Calculated properties

amorphous In-Ga oxide (In:Ga = 1:5), In atom (bonded to 4 O; to 5 O without the defect; 2.97 Å from the defect) at interstitial H (charge +1; as a hydroxyl; nearest metals Ga at 2.4 Å, Ga at 2.5 Å, Ga at 2.9 Å, In at 3.0 Å and Ga at 3.1 Å) by HSE06 on r2SCAN geometries (remark: such values missed their lab check, which had only other elements; a learned potential made the glass; includes a lasting rearrangement of the glass) => indium-115 quadrupolar coupling C_Q 368 MHz